Calculated properties

| formula | symmetry | system | method | remark | result |
|---|---|---|---|---|---|
| LaS3Yb | Cmcm | point defect Sr_La, 1 in 6 | r2SCAN meta-GGA | doubtful | density of states within about 0.4 eV of the Fermi level 2.460 states/eV per atom |
| SrAg2Si2 | I4/mmm | neutral Sr vacancy, 25-atom cell | r2SCAN meta-GGA | - | density of states within about 0.4 eV of the Fermi level 0.349 states/eV per atom |
| BaGaPt | P2_13 | - | GGA-PBEsol | - | density of states within about 0.4 eV of the Fermi level 0.615 states/eV per atom; shear modulus (Hill average) 11.72 GPa; Young's modulus (Hill average) 32.93 GPa; elastic constant C11 70.85 GPa; elastic constant C12 51.38 GPa; elastic constant C44 13.26 GPa |
| Mo4Nb2TaW4 | C2/m | - | N12 | - | density of states within about 0.4 eV of the Fermi level 0.478 states/eV per atom |